According to hybrid DFT (HSE06), B on C's site next to P on Si's site in 3C-SiC (F-43m) (3C polytype, charge +1, spin 1/2, about Cs symmetry, nucleus: C with 4 Si at 1.88 to 1.91 Å, 3.07 Å from the atom with the most spin, mean of 2 alike) (remark: probably depends on the cell's size) has an isotropic ¹³C hyperfine coupling a of 16.8 MHz, an axial ¹³C hyperfine coupling b (A∥ = a + 2b) of 9.27 MHz, a net spin on the atom (in its Voronoi cell) of 0.086 electrons, a net s spin on the atom (in its PAW sphere) of 0.004 electrons and a net p spin on the atom (in its PAW sphere) of 0.051 electrons.